amorphous InGaZnO4, O atom (bonded to 2 Ga and 1 Zn; to 1 In and 2 Ga without the defect; 2.56 Å from the defect) at an O vacancy holding two H (charge 0; as two H on metals; the missing O was bonded to 2 In and 1 Ga; nearest metals In at 2.0 Å, Ga at 2.0 Å, In at 2.9 Å, Ga at 3.6 Å and Ga at 3.9 Å)
functional: LAK on r2SCAN geometries
remark: such values missed their lab check; a learned potential made the glass; includes a lasting rearrangement of the glass
electric quadrupole coupling constant C_Q of the O-17 nucleus: 5.21 MHz

a-In–Ga–Zn–O with cation ratio In:Ga:Zn = 1:3:2, O atom (bonded to 1 Ga and 2 Zn; 3.70 Å from the defect) at an O vacancy holding one H (charge +1; as H on metal; the missing O was bonded to 2 Ga and 1 Zn; nearest metals Ga at 1.7 Å, Zn at 1.9 Å, Ga at 2.1 Å, Ga at 2.9 Å and In at 3.5 Å)
functional: LAK on r2SCAN geometries
remark: such values missed their lab check; a learned potential made the glass
electric quadrupole coupling constant C_Q of the O-17 nucleus: 4.01 MHz

a-In–Ga–Zn–O with cation ratio In:Ga:Zn = 5:1:3, O atom (bonded to 2 In, 1 Ga and 1 Zn; 2.79 Å from the defect) at interstitial H (charge -1; as a hydroxyl; nearest metals Zn at 2.4 Å, Zn at 2.4 Å, In at 2.7 Å, In at 2.7 Å and Ga at 2.7 Å)
functional: r²SCAN
remark: such values missed their lab check; a learned potential made the glass; it may ionize in a larger cell; metals trap two of the electrons, and in HSE06 such forms are almost never as stable as charge +1; the sign means little, as η is near 1
electric quadrupole coupling constant C_Q of the O-17 nucleus: -1.50 MHz
electric-field-gradient (EFG) asymmetry η: 0.96

a-In–Ga–Zn–O with cation ratio In:Ga:Zn = 2:1:3, O atom (bonded to 2 In and 1 Zn; 3.54 Å from the defect) at an O vacancy (charge 0; the missing O was bonded to 1 In, 2 Ga and 1 Zn; nearest metals Ga at 1.5 Å, In at 1.9 Å, Zn at 2.0 Å, Ga at 2.4 Å and In at 3.2 Å)
functional: LAK on r2SCAN geometries
remark: such values missed their lab check; a learned potential made the glass
electric quadrupole coupling constant C_Q of the O-17 nucleus: -4.18 MHz

a-In–Ga–Zn–O with cation ratio In:Ga:Zn = 2:3:1, O atom (bonded to 3 Ga; 2.74 Å from the defect) at an O vacancy holding one H (charge -1; as H on metal; the missing O was bonded to 1 In and 2 Ga; nearest metals Ga at 1.6 Å, Ga at 2.2 Å, In at 2.5 Å, Ga at 2.7 Å and Ga at 3.5 Å)
functional: HSE06 on r2SCAN geometries
remark: such values missed their lab check; a learned potential made the glass; it may ionize in a larger cell; metals trap two of the electrons, and in HSE06 such forms are almost never as stable as charge +1
electric quadrupole coupling constant C_Q of the O-17 nucleus: 5.22 MHz

amorphous indium zinc oxide with an atomic In:Zn ratio of 1:3, O atom (bonded to 1 In and 3 Zn; 3.30 Å from the defect) at interstitial H (charge -1; as a hydroxyl; nearest metals Zn at 2.4 Å, Zn at 2.4 Å, In at 2.5 Å, In at 2.6 Å and Zn at 3.4 Å)
functional: r²SCAN
remark: such values missed their lab check; a learned potential made the glass; it may ionize in a larger cell; metals trap two of the electrons, and in HSE06 such forms are almost never as stable as charge +1; the sign means little, as η is near 1
electric quadrupole coupling constant C_Q of the O-17 nucleus: 1.57 MHz
electric-field-gradient (EFG) asymmetry η: 0.95

amorphous In-Ga-Zn oxide (In:Ga:Zn = 2:1:1), O atom (bonded to 1 In and 3 Zn; 3.94 Å from the defect) at interstitial H (charge +1; as a hydroxyl; nearest metals Zn at 2.5 Å, In at 2.6 Å, In at 2.7 Å, In at 2.9 Å and In at 3.2 Å)
functional: r²SCAN
remark: such values missed their lab check; a learned potential made the glass
electric quadrupole coupling constant C_Q of the O-17 nucleus: -2.49 MHz
electric-field-gradient (EFG) asymmetry η: 0.27

a-In–Ga–Zn–O with cation ratio In:Ga:Zn = 1:2:1, O atom (bonded to 2 Ga; to 3 Ga and 1 Zn without the defect; 3.93 Å from the defect) at an O vacancy (charge +2; the missing O was bonded to 3 Ga; nearest metals Ga at 2.0 Å, Ga at 2.1 Å, Ga at 2.2 Å, Zn at 2.7 Å and Zn at 3.1 Å)
functional: LAK on r2SCAN geometries
remark: such values missed their lab check; a learned potential made the glass
electric quadrupole coupling constant C_Q of the O-17 nucleus: -3.92 MHz

amorphous gallium zinc oxide with an atomic Ga:Zn ratio of 1:1, O atom (bonded to 1 Ga and 3 Zn; 3.23 Å from the defect) at an O vacancy holding one H (charge +1; as H on metal; the missing O was bonded to 2 Ga and 1 Zn; nearest metals Zn at 1.9 Å, Ga at 2.1 Å, Ga at 2.2 Å, Ga at 3.2 Å and Zn at 3.2 Å)
functional: r²SCAN
remark: such values missed their lab check; a learned potential made the glass
electric quadrupole coupling constant C_Q of the O-17 nucleus: 3.24 MHz
electric-field-gradient (EFG) asymmetry η: 0.79

amorphous indium gallium oxide with an atomic In:Ga ratio of 1:1, O atom (neighbours Ga at 1.83 Å (which has 4 O), In at 2.14 Å (4 O), In at 2.17 Å (6 O); 2.18 Å from the defect) at an O vacancy (charge +2; the missing O was bonded to 1 In and 2 Ga; nearest metals Ga at 2.3 Å, Ga at 2.3 Å, Ga at 2.6 Å, Ga at 2.8 Å and In at 3.1 Å)
functional: HSE06 on r2SCAN geometries
remark: such values missed their lab check; a learned potential made the glass
electric quadrupole coupling constant C_Q of the O-17 nucleus: 4.30 MHz
electric-field-gradient (EFG) asymmetry η: 0.52

amorphous indium zinc oxide with an atomic In:Zn ratio of 5:1, O atom (bonded to 2 In and 1 Zn; to 3 In and 1 Zn without the defect; 2.20 Å from the defect) at interstitial H (charge -1; as a hydroxyl; nearest metals Zn at 2.4 Å, Zn at 2.5 Å, In at 2.7 Å, In at 2.7 Å and In at 3.5 Å)
functional: r²SCAN
remark: such values missed their lab check; a learned potential made the glass; it may ionize in a larger cell; metals trap two of the electrons, and in HSE06 such forms are almost never as stable as charge +1; includes a lasting rearrangement of the glass
electric quadrupole coupling constant C_Q of the O-17 nucleus: -3.79 MHz
electric-field-gradient (EFG) asymmetry η: 0.78

amorphous indium zinc oxide with an atomic In:Zn ratio of 2:1, O atom (bonded to 3 In; 3.71 Å from the defect) at interstitial H (charge +1; as a hydroxyl; nearest metals In at 2.6 Å, Zn at 2.6 Å, In at 2.7 Å, In at 3.1 Å and In at 3.2 Å)
functional: LAK on r2SCAN geometries
remark: such values missed their lab check; a learned potential made the glass; includes a lasting rearrangement of the glass
electric quadrupole coupling constant C_Q of the O-17 nucleus: 4.41 MHz

amorphous gallium zinc oxide with an atomic Ga:Zn ratio of 2:1, O atom (bonded to 1 Ga and 3 Zn at 1.97 to 2.26 Å), quenched, defect-free, sample ID 2
functional: r²SCAN
remark: such values missed their lab check; a learned potential made the glass
electric quadrupole coupling constant C_Q of the O-17 nucleus: 2.87 MHz
electric-field-gradient (EFG) asymmetry η: 0.82

a-In–Ga–Zn–O with cation ratio In:Ga:Zn = 3:1:2, O atom (bonded to 1 In, 1 Ga and 1 Zn; 2.98 Å from the defect) at an O vacancy (charge 0; the missing O was bonded to 2 In and 1 Ga; nearest metals Ga at 1.5 Å, In at 1.8 Å, In at 2.5 Å, Ga at 3.4 Å and Zn at 3.5 Å)
functional: r²SCAN
remark: such values missed their lab check; a learned potential made the glass
electric quadrupole coupling constant C_Q of the O-17 nucleus: 5.22 MHz
electric-field-gradient (EFG) asymmetry η: 0.55

a-In–Ga–Zn–O with cation ratio In:Ga:Zn = 1:4:1, O atom (bonded to 3 Ga; 3.27 Å from the defect) at an O vacancy (charge 0; the missing O was bonded to 3 Ga; nearest metals Ga at 1.6 Å, Ga at 1.7 Å, Ga at 2.4 Å, Ga at 2.8 Å and Ga at 3.2 Å)
functional: r²SCAN
remark: such values missed their lab check; a learned potential made the glass
electric quadrupole coupling constant C_Q of the O-17 nucleus: 5.90 MHz
electric-field-gradient (EFG) asymmetry η: 0.55

amorphous indium gallium oxide with an atomic In:Ga ratio of 3:1, O atom (bonded to 2 In and 1 Ga at 1.85 to 2.21 Å), quenched, defect-free, sample ID 1
functional: LAK on r2SCAN geometries
remark: such values missed their lab check; a learned potential made the glass
electric quadrupole coupling constant C_Q of the O-17 nucleus: 4.04 MHz

a-In–Ga–Zn–O with cation ratio In:Ga:Zn = 2:2:1, O atom (bonded to 2 In and 1 Ga at 2.00 to 2.12 Å), quenched, defect-free, sample ID 6
functional: r²SCAN
remark: such values missed their lab check; a learned potential made the glass
electric quadrupole coupling constant C_Q of the O-17 nucleus: 3.45 MHz
electric-field-gradient (EFG) asymmetry η: 0.69

a-In–Ga–Zn–O with cation ratio In:Ga:Zn = 4:1:1, O atom (bonded to 2 In and 1 Ga; to 3 In and 1 Ga without the defect; 3.72 Å from the defect) at interstitial H (charge -1; as a hydroxyl; nearest metals Ga at 2.4 Å, In at 2.6 Å, In at 2.7 Å, In at 2.8 Å and In at 3.2 Å)
functional: HSE06 on r2SCAN geometries
remark: such values missed their lab check; a learned potential made the glass; metals trap two of the electrons, and in HSE06 such forms are almost never as stable as charge +1; includes a lasting rearrangement of the glass
electric quadrupole coupling constant C_Q of the O-17 nucleus: 5.07 MHz

amorphous In-Ga-Zn oxide (In:Ga:Zn = 4:2:3), O atom (bonded to 3 In and 1 Zn; 2.98 Å from the defect) at an O vacancy (charge 0; the missing O was bonded to 4 In; nearest metals In at 2.2 Å, In at 2.2 Å, In at 2.4 Å, In at 2.4 Å and In at 3.1 Å)
functional: LAK on r2SCAN geometries
remark: such values missed their lab check; a learned potential made the glass
electric quadrupole coupling constant C_Q of the O-17 nucleus: 3.23 MHz

amorphous Ga2O3, O atom (bonded to 3 Ga at 1.84 to 2.04 Å), defect-free, quenched sample 1
functional: r2SCAN with semicore states
remark: such values missed their lab check; a learned potential made the glass
electric quadrupole coupling constant C_Q of the O-17 nucleus: 6.32 MHz

amorphous In-Ga-Zn oxide (In:Ga:Zn = 5:1:6), O atom (bonded to 1 In and 3 Zn at 1.93 to 2.10 Å), defect-free, quenched sample 1
functional: r2SCAN with semicore states
remark: such values missed their lab check; a learned potential made the glass
electric quadrupole coupling constant C_Q of the O-17 nucleus: 2.37 MHz

amorphous Ga-Zn oxide (Ga:Zn = 1:5), O atom (bonded to 4 Zn; to 3 Zn without the defect; 2.79 Å from the defect) at an O vacancy holding two H (charge 0; as two H on metals; the missing O was bonded to 2 Ga and 1 Zn; nearest metals Ga at 1.7 Å, Zn at 1.9 Å, Ga at 2.9 Å, Zn at 3.4 Å and Zn at 3.6 Å)
functional: r²SCAN
remark: such values missed their lab check; a learned potential made the glass; includes a lasting rearrangement of the glass
electric quadrupole coupling constant C_Q of the O-17 nucleus: 2.80 MHz
electric-field-gradient (EFG) asymmetry η: 0.79

amorphous In-Ga-Zn oxide (In:Ga:Zn = 1:1:2), O atom (bonded to 2 Ga and 1 Zn; 1.94 Å from the defect) at interstitial H (charge -1; as a hydroxyl; nearest metals Zn at 2.4 Å, Ga at 2.6 Å, Ga at 2.7 Å, Zn at 3.0 Å and Ga at 3.0 Å)
functional: r²SCAN
remark: such values missed their lab check; a learned potential made the glass; metals trap two of the electrons, and in HSE06 such forms are almost never as stable as charge +1
electric quadrupole coupling constant C_Q of the O-17 nucleus: -3.60 MHz
electric-field-gradient (EFG) asymmetry η: 0.24

amorphous In-Ga-Zn oxide (In:Ga:Zn = 1:1:4), O atom (bonded to 1 In and 3 Zn; 3.20 Å from the defect) at an O vacancy (charge +2; the missing O was bonded to 4 Zn; nearest metals Zn at 2.0 Å, Zn at 2.1 Å, Zn at 2.2 Å, Zn at 2.8 Å and Zn at 3.3 Å)
functional: HSE06 on r2SCAN geometries
remark: such values missed their lab check; a learned potential made the glass
electric quadrupole coupling constant C_Q of the O-17 nucleus: 4.09 MHz

amorphous indium zinc oxide with an atomic In:Zn ratio of 1:2, O atom (bonded to 2 In and 2 Zn; 2.99 Å from the defect) at an O vacancy holding two H (charge +2; as one H on metal and a hydroxyl; the missing O was bonded to 2 In and 2 Zn; nearest metals Zn at 2.0 Å, In at 2.1 Å, In at 2.6 Å, Zn at 3.0 Å and Zn at 3.0 Å)
functional: HSE06 on r2SCAN geometries
remark: such values missed their lab check; a learned potential made the glass
electric quadrupole coupling constant C_Q of the O-17 nucleus: -3.84 MHz

amorphous indium zinc oxide with an atomic In:Zn ratio of 1:1, O atom (neighbours Zn at 2.00 Å (which has 4 O), Zn at 2.02 Å (4 O), Zn at 2.09 Å (4 O), In at 2.20 Å (6 O); 3.44 Å from the defect) at an O vacancy (charge 0; the missing O was bonded to 1 In and 3 Zn; nearest metals In at 1.7 Å, Zn at 1.7 Å, Zn at 1.7 Å, Zn at 2.6 Å and Zn at 3.3 Å)
functional: LAK on r2SCAN geometries
remark: such values missed their lab check; a learned potential made the glass
electric quadrupole coupling constant C_Q of the O-17 nucleus: 2.67 MHz
electric-field-gradient (EFG) asymmetry η: 0.70

In₂O₃ in the amorphous phase, O atom (bonded to 4 In; 2.75 Å from the defect) at an O vacancy holding two H (charge 0; as two H on metals; the missing O was bonded to 4 In; nearest metals In at 2.1 Å, In at 2.4 Å, In at 2.7 Å, In at 2.8 Å and In at 3.5 Å)
functional: r²SCAN
remark: such values missed their lab check; a learned potential made the glass; includes a lasting rearrangement of the glass
electric quadrupole coupling constant C_Q of the O-17 nucleus: 3.82 MHz
electric-field-gradient (EFG) asymmetry η: 0.60

amorphous indium gallium oxide with an atomic In:Ga ratio of 1:5, O atom (bonded to 4 Ga; 2.31 Å from the defect) at interstitial H (charge -1; as H on metal; nearest metals Ga at 1.7 Å, Ga at 1.8 Å, Ga at 2.3 Å, Ga at 2.8 Å and In at 3.3 Å)
functional: LAK on r2SCAN geometries
remark: such values missed their lab check; a learned potential made the glass; usually not the lowest form at this charge
electric quadrupole coupling constant C_Q of the O-17 nucleus: -2.99 MHz

a-In–Ga–Zn–O with cation ratio In:Ga:Zn = 2:1:2, O atom (bonded to 2 In and 2 Zn at 2.07 to 2.16 Å), quenched, defect-free, sample ID 1
functional: r2SCAN with semicore states
remark: such values missed their lab check; a learned potential made the glass
electric quadrupole coupling constant C_Q of the O-17 nucleus: -1.65 MHz

amorphous In-Ga oxide (In:Ga = 1:2), O atom (bonded to 1 In and 2 Ga; 3.00 Å from the defect) at interstitial H (charge -1; as H on metal; nearest metals Ga at 1.5 Å, In at 3.0 Å, In at 3.0 Å, Ga at 3.1 Å and Ga at 3.2 Å)
functional: r²SCAN
remark: such values missed their lab check; a learned potential made the glass; usually not the lowest form at this charge
electric quadrupole coupling constant C_Q of the O-17 nucleus: 5.25 MHz
electric-field-gradient (EFG) asymmetry η: 0.12

amorphous Ga-Zn oxide (Ga:Zn = 5:1), O atom (bonded to 3 Ga at 1.86 to 1.93 Å) (the highest in coupling of 3 such), defect-free, quenched sample 1
functional: r²SCAN
remark: such values missed their lab check; a learned potential made the glass
electric quadrupole coupling constant C_Q of the O-17 nucleus: 6.63 MHz
electric-field-gradient (EFG) asymmetry η: 0.29